Computed values

When HfZrTi2N2 (space group Amm2) is calculated with GGA-PBE, the density of states within about 0.2 eV of the Fermi energy is 0.492 states/eV per atom.
In experiments on unstrained AlSb (F-43m), the electron mass is 0.3 m_e (optical). When AlSb (space group F-43m) (+2.25% [111] uniaxial strain) is calculated with LDA (remark: doubtful), the average electron effective mass is 0.16 m0.